DFT results

InSbSeTe2, sheet / HSE06@PBE (remark: doubtful) / valence band maximum below the vacuum level 5.67 eV
Ga2TeSe, isolated sheet / r2SCAN+rVV10 (remark: doubtful) / valence band maximum below the vacuum level 5.71 eV
SnO2, isolated sheet, two layers, turned 180°, O over Sn / r2SCAN+D3(BJ) (remark: doubtful) / valence band maximum below the vacuum level 8.62 eV
CdCl2, isolated sheet, two layers, turned 180°, Cl over Cl / SCAN / valence band maximum below the vacuum level 8.39 eV
MoTe2, isolated sheet, two layers, parallel, Te over Mo / optB86b-vdW (remark: doubtful) / valence band maximum below the vacuum level 5.05 eV
SiSSe, isolated sheet, two layers, parallel, Se over S / PBE+D3(BJ) (remark: doubtful) / valence band maximum below the vacuum level 5.84 eV
ZrSeTe, isolated sheet / DFT-LDA (remark: doubtful) / valence band maximum below the vacuum level 5.69 eV
Bi2Te3, isolated sheet, two layers, turned 180°, Te over a deeper Te / RPBE+D3 (remark: doubtful) / valence band maximum below the vacuum level 4.20 eV
InTe, sheet / HSE03 / valence band maximum below the vacuum level 5.78 eV
Al2SeS, sheet, two layers, parallel, Se over S / HSE (remark: doubtful) / valence band maximum below the vacuum level 6.47 eV
MoSeTe, isolated sheet, two layers, parallel, Se over Te / PBE+D3(BJ) (remark: doubtful) / valence band maximum below the vacuum level 4.18 eV
SnS2, isolated sheet, two layers, turned 180°, S over Sn / r²SCAN / valence band maximum below the vacuum level 7.04 eV
Bi2Te2S, isolated sheet, two layers, turned 180°, Te over S / r2SCAN+rVV10 / valence band maximum below the vacuum level 5.44 eV
WSeTe, isolated sheet, two layers, turned 180°, Te over a hollow / rev-vdW-DF2 (remark: doubtful) / valence band maximum below the vacuum level 5.51 eV
Cd2AsI, sheet, two layers, turned 180°, I over a hollow / rSCAN (remark: doubtful) / valence band maximum below the vacuum level 4.43 eV
Bi2S3, isolated sheet / PBE+D3 / valence band maximum below the vacuum level 6.53 eV